compound	symmetry	theory	volume [Å3/atom]
monoclinic Sr₂Sb₅As	Cm	HISS	32.5